| Crystal | Symmetry | Theory | Formation energy [eV atom⁻¹] |
|---|---|---|---|
| CH3O2N | P-1 | r²SCAN+D4 | -0.9 |
| Al2TiSi | I4/mmm | DFT (r2SCAN) | -0.3 |